Calculated properties

1. AgPtCu10 (I4/mmm): r²SCAN+SOC DOS within ~0.4 eV of E_F 0.274 states/eV per atom, mixing enthalpy with respect to P4/mmm AgCu₅ and P4/mmm PtCu₅ 0.558 meV atom⁻¹
2. V₂TiN (P4/nmm, tetragonal), substitutional Hf impurity at the Ti site (Hf_Ti), 1 out of 8: DFT-PBEsol DOS within ~0.4 eV of E_F 0.798 states/eV per atom